monoclinic sodium antimony disulfide in C2/c
functional: r2SCAN
effective electron mass m$_n$* in the direction of lowest mass: 0.24 m_0
electron effective mass in the heaviest direction: 6.30 m_0
m*$_{DOS}$,e: 1.86 m_0
splitting between the lowest and next conduction bands at the conduction band minimum: 0.09 eV
minimum energy separation to the next conduction band for states near the CBM: 0.00 eV
splitting between the spin-up and spin-down conduction band minima: 0.00 eV

double perovskite Ba$_2$MgMoO$_6$
functional: DD-r²SCANH with spin-orbit coupling
DD-r²SCANH E$_g$(min. direct) − E$_g$(fundamental): 0.06 eV